Calculated properties

MACE-MPA-0 (machine-learned potential) run on Cd2Al2O5 (R3m) finished: bulk modulus B = 136 GPa
PBEsol run on SrNiCuSi (R3m) finished: bulk modulus B = 78 GPa